MoO6Po (R-3); r2SCAN+U; volume 12.8 Å³/atom
BCl3IK (Cm); r2SCAN+rVV10; formation energy -1.34 eV/atom